Simulation summary

MACE-MPA-0 (machine-learned potential) predicts that C₆H₂₈N₆S₆Si₂ (P1̄, No. 2) has a lowest zone-center optical phonon frequency (negative if imaginary) of 36.05 1/cm.

r2SCAN+D3(BJ) gives tetrafluorobenzene (P2₁/c, No. 14) (pressure: 6 GPa) a lowest zone-center optical phonon frequency (negative if imaginary) of 65.96 1/cm.